Computed values

r2SCAN meta-GGA run on Hf₈N₅ [P4̄m2, tetragonal] finished: formation enthalpy = -1.50 eV/atom
r2SCAN+rVV10 run on Ni₂CrS₄ [Imma, orthorhombic] finished: formation enthalpy = -0.69 eV/atom
r2SCAN meta-GGA run on Gd₃Os [Pnma, orthorhombic] finished: formation enthalpy = -0.17 eV/atom
r2SCAN meta-GGA run on CdIn2GeN4 [Pmn21] finished: formation enthalpy = -0.11 eV/atom
r2SCAN meta-GGA run on MoAlGe [P3₂12, trigonal] finished: formation enthalpy = -0.27 eV/atom
r2SCAN meta-GGA run on TaNi₂Al₅ [I4/mmm, tetragonal] finished: formation enthalpy = -0.50 eV/atom
r2SCAN meta-GGA run on ThCo₂As₂ [P4/nmm, tetragonal] finished: formation enthalpy = -0.77 eV/atom
r2SCAN meta-GGA run on Ni₇Ir [Fm3̄m, cubic] finished: formation enthalpy = 0.01 eV/atom
r2SCAN meta-GGA run on dolomite-type BaTi(BO₃)₂ finished: formation enthalpy = -3.05 eV/atom
r2SCAN meta-GGA run on Ni₂ZrGe [P2₁/c, monoclinic] finished: formation enthalpy = -0.60 eV/atom
r2SCAN meta-GGA run on V₃GaC [Pnma, orthorhombic] finished: formation enthalpy = -0.41 eV/atom
r2SCAN meta-GGA run on CaO₂ [I4/mmm, tetragonal] finished: formation enthalpy = -2.08 eV/atom [lab value: formation enthalpy = -659.4 kJ/mol, or -2.278 eV/atom (298 K)]